DFT results

* SrZnBiF (P4/nmm), substitutional S on the Bi site (SBi), substituted fraction x = 1/8: HSE06 calculated widest gap near the Fermi level 0.315 eV, calculated gap between filled and empty levels 0.000 eV